RuCoAl (F-43m), neutral Ru vacancy, 24-atom cell, from the pure elements
functional: PET-OMat-S (machine-learned potential)
formation energy E_f: -0.38 eV

Zr4PdAg (P4/mmm), neutral palladium vacancy, 24-atom supercell, referenced to the pure elements
functional: r2SCAN
formation energy E_f: 2.28 eV

Y2CoS2Te2O14 (P-1), lanthanum substitutional on yttrium, 1 of 4 replaced
functional: r2SCAN
cell parameter a: 5.319 Å
cell parameter along the b axis: 7.866 Å
unit-cell edge length c: 8.143 Å
mean dopant-site bond length (CN = 8): 2.511 Å
relative change in mean atomic volume: 2.606 %

FrScSe2 (P6_3/mmc), radium substitutional on francium, 1 of 8 replaced
functional: HISS
remark: doubtful
total spin magnetic moment of the cell: 0.500 μB
highest spin moment of any atom: 0.029 μB